DFT results

formula	symmetry	theory	result
Sc2Co	I4/mcm	HSEsol	spin moment of Sc 0.00 μB; spin moment of Co 1.46 μB
C14 Fe2Sc	-	HSEsol	spin moment of Sc 0.80 μB; spin moment of Fe 2.93 μB
MgCu2-type Ni2Sc	-	revPBE	spin moment of Sc 0.00 μB; spin moment of Ni 0.00 μB
hexagonal AlSc2	No. 194	BLYP	spin moment of Sc 0.00 μB